Al2B2PSb2As (Cm) / vdW-DF2 (remark: doubtful: it includes the strain energy of another functional's geometry) / ΔE_mix vs. Cm Al2B2PAs3 and Cm Al2B2PSb3: 87.44 meV per atom